First-principles data

- PbSn3S2Se2, freestanding sheet, biaxial in-plane strain ε = -0.75%: DFT-PBEsol energy relative to the unstrained cell 1.073 meV/atom, mean in-plane stress, positive in tension -0.490 N/m
- TaGaO4 in Cmc2_1, orthorhombic, (010) biaxial strain, ε = +2%: DFT-PBE energy relative to the unstrained cell 5.035 meV/atom, mean in-plane stress, positive in tension 3.213 GPa
- PbSiO3 in Pm-3m, cubic, sheared by +2.25% between the [001] and [110] axes: DFT-PBEsol energy relative to the unstrained cell 3.202 meV/atom, shear stress 4.605 GPa
- Ga2InN3 in P3m1, trigonal, (0001) biaxial strain, ε = +3%: GFN1-xTB (tight binding) energy relative to the unstrained cell 13.07 meV/atom, mean in-plane stress, positive in tension 4.723 GPa
- Ti2CaBaO6 in P4/mmm, tetragonal, under uniaxial strain of -1% in the [110] direction: PET-OMAD-S (machine-learned potential) energy relative to the unstrained cell 1.026 meV/atom, uniaxial stress, positive in tension -2.789 GPa
- In3Ga3NAs5 in Pm, -1.6% uniaxial strain along [001]: DFT-PBEsol energy relative to the unstrained cell 2.220 meV/atom, uniaxial stress, positive in tension -1.888 GPa
- FeMnBr4, freestanding sheet, +1% in-plane uniaxial strain perpendicular to the shortest lattice vector: RPBE (remark: doubtful: it includes the strain energy of another functional's geometry) energy relative to the unstrained cell -3.377 meV/atom
- hcp Cu in P63/mmc, +1.6% biaxial strain in the (0001) plane, other dimensions held: MEAM (force field) energy relative to the unstrained cell 6.049 meV/atom, mean in-plane stress, positive in tension 4.886 GPa
- NdS in Fm-3m, cubic, under uniaxial strain of -1.2% in the [001] direction: CHGNet 0.3.0 (machine-learned potential) energy relative to the unstrained cell 1.421 meV/atom, uniaxial stress, positive in tension -1.591 GPa
- WHfO5 in Pc, monoclinic, sheared by +1.5% between the [010] and [100] axes: PET-MAD-S 1.6 (machine-learned potential) energy relative to the unstrained cell 0.509 meV/atom, shear stress 0.732 GPa
- 1T-HfSe2 in P-3m1, +1.5% biaxial strain in the (0001) plane: PET-OMat-S+D3(BJ) (machine-learned potential) energy relative to the unstrained cell 4.816 meV/atom, mean in-plane stress, positive in tension 2.047 GPa
- Ag3Co in P-6m2, hexagonal, (0001) biaxial strain, ε = +2%: DFT-PBE (remark: doubtful) energy relative to the unstrained cell 6.895 meV/atom
- zinc-blende AlAs in F-43m, +4.5% uniaxial strain along [001]: DFT-PBE energy relative to the unstrained cell 11.21 meV/atom, uniaxial stress, positive in tension 3.549 GPa
- SnZn2GeO6 in R3, rhombohedral, (0001) biaxial strain, ε = +0.75%: MACE-MPA-0 (machine-learned potential) energy relative to the unstrained cell 1.392 meV/atom, mean in-plane stress, positive in tension 2.659 GPa
- Ti2NbHfO8 in Cm, monoclinic, (100) biaxial strain, ε_∥ = +1.6%, ε_⊥ = 0: SevenNet-l3i5 (machine-learned potential) energy relative to the unstrained cell 7.712 meV/atom, mean in-plane stress, positive in tension 5.535 GPa
- MoW2O9 in Cmmm, orthorhombic, under uniaxial strain of -2% in the [010] direction: DFT-PBEsol energy relative to the unstrained cell 7.059 meV/atom, uniaxial stress, positive in tension -7.226 GPa
- AlCuRbN2 in P-4m2, tetragonal, (001) biaxial strain, ε = -0.5%: MACE-MPA-0 (machine-learned potential) energy relative to the unstrained cell 0.300 meV/atom, mean in-plane stress, positive in tension -0.585 GPa
- SnS2, sheet, +3% biaxial strain in its plane: PW91 energy relative to the unstrained cell 17.65 meV/atom, mean in-plane stress, positive in tension 2.192 N/m
- Al2Ga2SbAs3 in R3m, rhombohedral, (11-20) biaxial strain, ε = +1.5%: PET-OMat-S (machine-learned potential) energy relative to the unstrained cell 4.309 meV/atom, mean in-plane stress, positive in tension 1.809 GPa
- Pb2SSe in R-3m, rhombohedral, sheared by +1.5% between the [1-100] and [0001] axes: DFT-PBE energy relative to the unstrained cell 0.867 meV/atom, shear stress 0.633 GPa
- WTe2, freestanding sheet, biaxial in-plane strain ε = +1%: PET-OMAD-S (machine-learned potential) energy relative to the unstrained cell 2.109 meV/atom, mean in-plane stress, positive in tension 0.918 N/m
- Sn3SiGe4 in P3m1, trigonal, [0001] axis strained by +3%, remaining dimensions unchanged: PET-MAD-S 1.6 (machine-learned potential) energy relative to the unstrained cell 8.094 meV/atom, uniaxial stress, positive in tension 3.102 GPa
- AlIn3Sb4 in Pm, monoclinic, under uniaxial strain of +2% in the [100] direction: SevenNet-l3i5 (machine-learned potential) energy relative to the unstrained cell 1.594 meV/atom, uniaxial stress, positive in tension 0.742 GPa
- Sn2Ge5Si in I-42m, tetragonal, (001) biaxial strain, ε = -1%: GFN1-xTB (tight binding) energy relative to the unstrained cell 1.495 meV/atom, mean in-plane stress, positive in tension -0.910 GPa